DFT results

We ran DFT (PBEsol) on an isolated sheet of ordered In0.5Ga0.5S (biaxially strained in plane by -1%) (remark: doubtful) and found that its electron affinity is 4.38 eV.